DFT results

Compound & Case & Method & Remark & Mean energy of reaction for building up this coverage from zero [eV] \\
\hline
originally adsorbate-free β-Si3N4(10-10) following uptake of 1.5 Cl atoms nm⁻² & reaction HCl(g) → Cl(surface) + 1/2 H2(g), 1.32 nm² cell & HSE06//r2SCAN+rVV10 & not checked against measurements; a rebuilt layer, which a real surface needn't reach & -2.04 \\